DFT results

At the r2SCAN+SOC level, the point defect Cu_Au⁰ in AgCu₄AuSn₂ (Amm2, No. 38) (32-atom cell) shows a near-Fermi-level density of states (DOS, window half-width ≈ 0.4 eV) of 0.257 states/eV per atom.
At the HSE level, the point defect La_Ba (site 1 of 2) in BaAlGe (P6₃/mmc, No. 194) (1 in 16) shows a near-Fermi-level density of states (DOS, window half-width ≈ 0.4 eV) of 0.379 states/eV per atom.
At the r2SCAN+SOC level, the point defect Ag_Sn⁰ in Ag₇Sn (Fm3̄m, No. 225) (32-atom cell) (remark: doubtful) shows a near-Fermi-level density of states (DOS, window half-width ≈ 0.4 eV) of 0.252 states/eV per atom.
According to DFT-LDA, the point defect V_Zr⁰ (site 2 of 2) in Zr₆GaAl (P6̄m2, No. 187) (24-atom cell) has a near-Fermi-level density of states (DOS, window half-width ≈ 0.4 eV) of 0.996 states/eV per atom.